According to LAK, TiGaO3 (space group R3c) (remark: doubtful: it includes the strain energy of another functional's geometry) has an E_mix (ref. Ga2O3 and Ti2O3, both R-3c) of 102.1 meV atom⁻¹.